DFT results

Q: What does DFT-r2SCAN give for Li4WO5 in I4, No. 79?
A: The κ_L along the highest-κ direction at 300 K (r2SCAN, BTE) is 5.16 W/mK.

Task: estimate the r2SCANh result for BiScO4 in P2/c, No. 13.
Answer: net magnetic moment μ 0.00 μB per atom

Q: What does DFT-r2SCAN give for ZnBeGe2N4 in Pc, No. 7?
A: The ΔE_f is -0.53 eV atom⁻¹.

Task: estimate the r2SCAN+rVV10 result for W3Se5S in C2/m, No. 12 (temperature: 300).
Answer: κ_L along the highest-κ direction at 300 K (r2SCAN, BTE) 58.74 W/mK, direction-averaged phonon thermal conductivity of the isotopically pure crystal at 300 K from the Boltzmann transport equation with r2SCAN 41.43 W/mK, four-phonon scattering fraction for heat-carrying modes at 300 K from the Boltzmann transport equation with r2SCAN 1.9 %, r2SCAN BTE mean free path Λ_50 at 50% thermal conductivity accumulation at 300 K 187.6 nm, κ_ph,a (300 K, r2SCAN BTE) 58.74 W/mK and BTE-calculated b-direction phonon thermal conductivity κ_ph at 300 K in r2SCAN 56.82 W/mK